cubic ScNiRhSn [F$\bar{4}$3m, No. 216] by r²SCAN => unscreened plasma energy of free electrons 3.33 eV, least unscreened plasma energy over polarisations 3.07 eV, lowest plasmon 14.28 eV, sunlight absorbed by an opaque piece 48 %, daylight through a 10 nm film 30 %, mean interband ε2 from 800 to 2500 nm 24
tetragonal FeZrTaO$_{6}$ [P4$_{2}$nm, No. 102] by r²SCAN+U => Curie Weiss temperature -24 K
orthorhombic Ti$_{3}$PdAl$_{2}$ [Cmmm, No. 65] by r²SCAN => volume 16 Å³ per atom
monoclinic C$_{12}$H$_{16}$K$_{2}$MgN$_{12}$O$_{16}$ [C2/m, No. 12] by r²SCAN+rVV10 shifted to the HSE06 gap => refractive index at 589 nm (perpendicular to the ab plane) 1.47, refractive index at 589 nm (along b) 1.78, refractive index at 589 nm (along a) 1.81
monoclinic MgV$_{3}$O(PO$_{4}$)$_{3}$ [P2$_{1}$, No. 4] by r²SCAN+U => effective density of valence states at 300 K 4e+20 per cm³, distance to the next valence band of its spin 0.00 eV, distance to the valence top of the other spin 1.94 eV
triclinic VI$_{2}$·2H$_{2}$O [P$\bar{1}$, No. 2] by r²SCAN+U+rVV10 => distance to the next valence band of its spin 0.21 eV
C11H12Cl3NO3 [P-1] by r²SCAN+rVV10 shifted to the HSE06 gap => refractive index at 589 nm (at 21° from b) 1.64, refractive index at 589 nm (at 23° from c) 1.71, refractive index at 589 nm (at 14° from a) 1.76
C8H12BiCu2I5N4 [P-1] by r²SCAN+rVV10 => formation energy -0.1 eV per atom
monoclinic Cs$_{2}$SiTeSe$_{2}$ [C2/m, No. 12] by r²SCAN+rVV10 => field gradient Vzz (Si) -3.11 ×10²¹ V/m², field gradient's asymmetry (Si) 0.72, field gradient Vzz (Te) 54.3 ×10²¹ V/m², field gradient's asymmetry (Te) 0.08
orthorhombic C$_{9}$H$_{20}$N$_{2}$O$_{4}$ [Cmc2$_{1}$, No. 36] by r²SCAN+rVV10 => electrons per atom (filled shells, N 2p) 2.7, band centre from the valence band top (filled shells, N 2p) -7.08 eV
triclinic Zr$_{3}$V$_{4}$Fe$_{2}$ [P$\bar{1}$, No. 2] by r²SCAN (remark: metallic, and in good metals electrons carry most of the heat) => bulk over shear modulus 2.57, longitudinal sound speed 5.18 km/s, transverse sound speed 2.62 km/s, mean sound speed 2.94 km/s, Debye temperature 347 K, minimum lattice thermal conductivity 0.91 W/(m K)
rhombohedral KCd$_{4}$P$_{3}$ [R$\bar{3}$m, No. 166] by r²SCAN => gap slope with pressure 13.6 meV/GPa, calculated gap slope with log volume -0.57 eV, calculated least direct gap slope with log volume -0.57 eV, hydrostatic bulk modulus 42.2 GPa
Rb3Li2AuF9 [P-3m1] by r²SCAN => electron mass (in the ab plane) 5.4 m_e
orthorhombic Y$_{3}$AuO [Cmcm, No. 63] by r²SCAN => states at the Fermi level 0.79 per eV per atom
orthorhombic RbGeON [Pca2$_{1}$, No. 29] by r²SCAN => hole mass (along a) 1.9 m_e, hole mass (along c) 4.5 m_e, hole mass (along b) 22 m_e
Ba2NiPt3Sb4 [P-4m2] by r²SCAN => permittivity at 633 nm (ε1) -2.1, permittivity at 633 nm (ε2) 12